* Ta2GaB in P63/mmc: DFT-r2SCAN lattice constant a 3.183 Å, lattice constant c 13.52 Å, density 12.38 g/cm³, mean distance to the nearest neighbour 2.371 Å
* ordered Ca0.8Sr0.2O in I4/m: DFT-r2SCAN (remark: without LO-TO splitting) top optical phonon 422 cm⁻¹
* PtMn in P4/mmm, +0.75% biaxial strain in the (110) plane: LDA (VWN) density of states within about 0.4 eV of the Fermi level 0.627 states/eV per atom, largest spin moment on one atom 3.571 μB [observed: unstrained PtMn (tetragonal, P4/mmm): ordered moment 4.3 μB (for Mn, 290 K)]
* Ge2O9Si2Sn in C2: DFT-r2SCAN volume 12 Å³ per atom
* F6NaRh in R-3: DFT (LDA) net moment 0.2 μB per atom
* Nb2PtTi in P42/mmc: DFT-r2SCAN density of states within about 0.2 eV of the Fermi level 0.663 states/eV per atom
* Ag2HfMgTe4 in I-42m: DFT-r2SCAN mean electronic relative permittivity 7.174, long-wavelength refractive index (mean over directions) 2.678
* Ag2AuIn in F-43m: WC (remark: doubtful) mean Fermi velocity 13.37 10⁵ m/s
* palladium monotelluride in R-3m: r2SCAN+SOC density of states within about 0.2 eV of the Fermi level 0.495 states/eV per atom, mean Fermi velocity 7.665 10⁵ m/s
* GaO4Sr2 in I4/mmm: SevenNet-0 (machine-learned potential) shear modulus (Hill average) 42.24 GPa, Young's modulus (Hill average) 112.3 GPa, elastic constant C11 153.1 GPa, elastic constant C12 74.84 GPa, elastic constant C13 86.37 GPa, elastic constant C33 196.7 GPa
* As3In6NP2 in P3m1, +2% biaxial strain in the (0001) plane, other dimensions held: N12 energy relative to the unstrained cell 8.459 meV/atom, mean in-plane stress, positive in tension 2.754 GPa
* AlIrMnTa in F-43m, +1.5% uniaxial strain along [111]: DFT-PBEsol (remark: without LO-TO splitting) top optical phonon 320 cm⁻¹
* Al3VZr2 in R-3m, -1.2% uniaxial strain along [0001]: HSE12s (remark: doubtful) volume 18 Å³ per atom
* cadmium telluride, +1.5% uniaxial strain along [110]: DFT (LDA) energy relative to the unstrained cell 0.993 meV/atom, uniaxial stress, positive in tension 0.630 GPa
* Ca2CsO5Ta in Immm: CAM-B3LYP theoretical smallest direct gap 8.132 eV, shear modulus (Hill average) 61.11 GPa, Young's modulus (Hill average) 156.1 GPa, Poisson's ratio (Hill average) 0.277, longitudinal speed of sound in a polycrystal 5.856 km/s, transverse speed of sound in a polycrystal 3.252 km/s
* InNb5 in P4/mmm, +3.6% biaxial strain in the (001) plane: PET-OMat-S (machine-learned potential) (remark: without LO-TO splitting) top optical phonon 206 cm⁻¹
* TiMo3S2Se6 in P3m1: r2SCAN+D3(BJ) theoretical band gap 0.0 eV
* ordered Hf0.75Zr0.25Se1.25Te0.75 in P3m1: rVV10 elastic constant C33 43.52 GPa, elastic constant C44 11.74 GPa, Poisson's ratio (Hill average) 0.237
* ZnInAsSe in R3m, -0.5% biaxial strain in the (0001) plane: DFT-r2SCAN volume 26 Å³ per atom
* BiNa3S4 in I-42m: DFT-HSE06 bulk modulus 22 GPa
* AlN3Sc2 in P2/m: DFT-r2SCAN volume 11 Å³ per atom
* LaNb2O6Sr in I-42m: r2SCAN-L density of states within about 0.2 eV of the Fermi level 0.390 states/eV per atom
* stannite Cu2MnSnSe4 in I-42m, +2% biaxial strain in the (001) plane, other dimensions held: DFT-PBEsol density of states within about 0.2 eV of the Fermi level 0.212 states/eV per atom, spin polarisation near the Fermi level 8.57 %, largest spin moment on one atom 4.103 μB, energy relative to the unstrained cell 7.447 meV/atom, mean in-plane stress, positive in tension 2.497 GPa
* BaS3Sr2 in Immm: DFT-PBEsol volume 28 Å³ per atom